DFT results

optB88-vdW on rev-vdW-DF2 geometries gives an ordered monolayer of the alcohol C12H26O (R-OH → RO* + H*, R = dodecyl, H* on a surface anion) on unmodified AlN (10-10) surface (4.32 molecules per nm², 2 per cell) (remark: not checked against measurements) an average reaction energy per adsorbate (uncoated surface and gas as reference, negative = favourable) of -4.56 eV.